{"formula": "(1 0 0) monoclinic Rb2GeB4O9 surface", "sg": "P2_1", "case": "top layer O, then O", "xc": "DFT (r2SCAN)", "surface energy σ [J/m²]": 0.8}
{"formula": "(0 1 0) orthorhombic K2Na(CO3)(HCO3)·2H2O surface", "sg": "Pnma", "case": "top layer K, then O", "xc": "r²SCAN+rVV10", "surface energy σ [J/m²]": 0.3}
{"formula": "(1 0 1) tetragonal Ru2Ba3O7 surface", "sg": "I4/mmm", "case": "top layer a half-occupied layer of Ba, then O, Ba and O", "xc": "DFT (r2SCAN)", "surface energy σ [J/m²]": 1.0}
{"formula": "(1 0 1) orthorhombic Pt2YSi surface", "sg": "Pnma", "case": "top layer Y, then Y and Pt2Si", "xc": "DFT (r2SCAN)", "surface energy σ [J/m²]": 1.4}
{"formula": "Np2Se5", "sg": "P42/nmc", "case": "(001) surface, ending in 2 Se over Np", "xc": "DFT (r2SCAN)", "surface energy σ [J/m²]": 0.4}
{"formula": "(1 0 0) tetragonal CoNdGe3 surface", "sg": "I4mm", "case": "top layer CoNdGe3, then CoNdGe3", "xc": "DFT (r2SCAN)", "surface energy σ [J/m²]": 1.0}
{"formula": "(0 1 3) orthorhombic MoMnTeO6 surface", "sg": "P2_12_12", "case": "top layer a half-occupied layer of O, then a half-occupied layer of Te, O (out of MnO2), a half-occupied layer of O, Mo, a half-occupied layer of O, a half-occupied layer of O, a half-occupied layer of O, MnO (out of MnO2), a half-occupied layer of Te, MnO2, a half-occupied layer of O and Mo", "xc": "r²SCAN+U+rVV10", "surface energy σ [J/m²]": 0.6}
{"formula": "(1 0 1) tetragonal TaAgO3 surface", "case": "top layer O, then AgTaO", "xc": "DFT (r2SCAN)", "surface energy σ [J/m²]": 0.9}
{"formula": "(2 0 1) tetragonal InPt2U2 surface", "sg": "P4/mbm", "case": "top layer Pt, then U", "xc": "DFT (r2SCAN)", "surface energy σ [J/m²]": 1.2}
{"formula": "(0 0 1) orthorhombic ordered TiGe1.5Si0.5 surface", "sg": "Pmma", "case": "top layer Ge, then Ti, pattern: 1 of 2 that end so", "xc": "DFT (r2SCAN)", "surface energy σ [J/m²]": 1.2}
{"formula": "TaNi4Pd", "sg": "F-43m", "case": "(110) surface, ending in half a plane of Ni over TaNi2Pd", "xc": "DFT (r2SCAN)", "surface energy σ [J/m²]": 2.7}
{"formula": "(1 0 1) orthorhombic Ni2MgO3 surface", "sg": "Immm", "case": "top layer NiO, then MgO", "xc": "r²SCAN+U", "surface energy σ [J/m²]": 1.8}
{"formula": "KCoP3O9", "sg": "P-6c2", "case": "(11-20) surface, ending in 2 O (out of 5 O) over half a plane of P2O4, O, P, 3 O (out of 5 O) and P", "xc": "r²SCAN+U", "surface energy σ [J/m²]": 0.6}
{"formula": "(1 0 0) cubic ordered GaAs0.25P0.75 surface", "sg": "P-43m", "case": "top layer a half-occupied layer of AsP, then 2 Ga", "xc": "DFT (r2SCAN)", "surface energy σ [J/m²]": 1.2}
{"formula": "(0 1 0) monoclinic MoMnSr2O6 surface", "sg": "P2_1/c", "case": "top layer O, then O", "xc": "r²SCAN+U", "surface energy σ [J/m²]": 1.0}
{"formula": "(0 1 0) orthorhombic ordered Sn0.25Ge0.75Te surface", "sg": "Pmn2_1", "case": "top layer 2 Ge, then SnTe4", "xc": "r²SCAN+rVV10", "surface energy σ [J/m²]": 0.3}
{"formula": "(0 1 0) triclinic CuMg2P2O8 surface", "sg": "P-1", "case": "top layer a half-occupied layer of Cu, then O", "xc": "DFT (r2SCAN)", "surface energy σ [J/m²]": 0.8}
{"formula": "Bi5Ga3Cl12", "sg": "R-3c", "case": "(10-14) surface, ending in Cl over Ga, Cl, Cl, BiCl, Cl, Cl and Bi", "xc": "r²SCAN+rVV10", "surface energy σ [J/m²]": 0.2}
{"formula": "C6H12Cl2GeSe2", "sg": "Cmc21", "case": "(010) surface, ending in H over GeCSe2", "xc": "r²SCAN+rVV10", "surface energy σ [J/m²]": 0.1}
{"formula": "(01-12) rhombohedral AlLaH6 surface", "sg": "R-3m", "case": "top layer H, then 2 H", "xc": "DFT (r2SCAN)", "surface energy σ [J/m²]": 1.0}
{"formula": "(2 0 1) monoclinic Sn7Cu2Ca6 surface", "sg": "C2/m", "case": "top layer a half-occupied layer of Sn, then Ca", "xc": "DFT (r2SCAN)", "surface energy σ [J/m²]": 0.5}
{"formula": "(2 1 1) A15 SnTa3 surface", "case": "top layer Ta, then TaSn", "xc": "DFT (r2SCAN)", "surface energy σ [J/m²]": 2.0}
{"formula": "(1 0 0) monoclinic Zr2ZnAg2F14 surface", "sg": "C2/m", "case": "top layer F (out of AgF3), then AgF2 (out of AgF3) and Zr", "xc": "DFT (r2SCAN)", "surface energy σ [J/m²]": 0.4}
{"formula": "(0 0 1) monoclinic Sn2Ba4O surface", "sg": "P2_1/m", "case": "top layer Ba, then Ba and SnO", "xc": "DFT (r2SCAN)", "surface energy σ [J/m²]": 0.6}